Compound  Space group  System  Theory  Remark  Result
Bi2Si2O7  C2/m  +1% biaxial strain in the (001) plane, other dimensions held  PBEsol  -  hole mass (harmonic mean over directions) 0.889 m_e; energy relative to the unstrained cell 1.923 meV/atom; mean in-plane stress, positive in tension 2.619 GPa
hexagonal BaRh3Sn2  P6/mmm, No. 191  -1% (11-20) biaxial strain  HSE06  doubtful  energy relative to the unstrained cell 3.188 meV/atom
CrZr2NbN4  C2/m  -  MACE-MPA-0 (machine-learned potential)  without LO-TO splitting  top optical phonon 463 cm-1
monoclinic ZrTeS4  P2/m, No. 10  -  rev-vdW-DF2  -  computed smallest direct gap 1.058 eV
orthorhombic Zn5HgSiO8  Immm, No. 71  -  r2SCAN+D3(BJ)  doubtful  hole mass (harmonic mean over directions) 0.736 m_e
CaGa2Se2Te2  Cccm  +2.4% biaxial strain in the (001) plane  r2SCAN  -  hole mass (harmonic mean over directions) 0.581 m_e; energy relative to the unstrained cell 8.188 meV/atom; mean in-plane stress, positive in tension 1.823 GPa
Co3RuNi4Si4  P-1  -  r2SCAN-L  -  density of states within about 0.4 eV of the Fermi level 0.799 states/eV per atom
tetragonal BaYMn4P4  P4/mmm, No. 123  3 GPa  PBEsol+DMFT  -  largest lasting moment of a d shell in the paramagnet 1.139 μB; largest instantaneous moment of a d shell 2.188 μB; mass enhancement of the quasiparticles 2.578